First-principles data

According to PBE+D3, MnWO4 in P2/c (remark: D3 may have made this false) has an ω_max(Γ) with LO-TO splitting of 791 cm^-1.

According to BLYP, α-Mn3O4 has an ω_max(Γ) with LO-TO splitting of 608 cm^-1.

At the OFR2 level, rock-salt TiN (remark: the same as without the splitting, since it is a metal in OFR2) shows an ω_max(Γ) with LO-TO splitting of 532 cm^-1.

At the BLYP level, the uranium ruthenium silicide URu2Si2 in No. 139 (remark: the same as without the splitting, since it is a metal in BLYP) shows an ω_max(Γ) with LO-TO splitting of 382 cm^-1.

At the GGA-PBE level, cubic InP in No. 216 shows an ω_max(Γ) with LO-TO splitting of 320 cm^-1 and a long-wavelength LO phonon frequency ω_LO of 320 cm^-1. In the lab, it shows a zone-centre LO phonon of 345 cm⁻¹ (bulk reference value).

According to r2SCAN, harmonic, CdSiP2 in I-42d has an ω_max(Γ) with LO-TO splitting of 503 cm^-1.

According to GGA-PBEsol, wurtzite GaN in P63mc has an ω_max(Γ) with LO-TO splitting of 717 cm^-1. Measurements on it find a zone-centre LO phonon of 734 cm⁻¹ (A1, Raman).

According to r2SCAN meta-GGA, monoclinic CuO in No. 15 (remark: with HSE06's ε∞) has an ω_max(Γ) with LO-TO splitting of 645 cm^-1.